Simulation summary

compound & symmetry & case & method & result \\
\hline
chalcopyrite CuBS$_2$ & - & (001) in-plane biaxial strain of -0.5% & MACE-MPA-0 (machine-learned potential) & elastic strain energy 0.305 meV per atom; average in-plane normal stress (+ tensile, − compressive) -0.688 GPa \\
beta-silicon nitride & - & (0001) in-plane biaxial strain of +1% & GFN1-xTB (tight binding) & elastic strain energy 2.879 meV per atom; average in-plane normal stress (+ tensile, − compressive) 4.032 GPa \\
antimony triselenide (Sb$_2$Se$_3$) & Pnma, #62 & (100) in-plane biaxial strain of +0.75% & PET-MAD-S 1.6+D3(BJ) (machine-learned potential) & elastic strain energy 0.541 meV per atom; average in-plane normal stress (+ tensile, − compressive) 0.415 GPa \\
PbCd2S3 & Cc & -3.6% uniaxial strain along [010] & GGA-PBEsol & elastic strain energy 0.898 meV per atom; axial stress under uniaxial loading (tensile positive) -0.327 GPa \\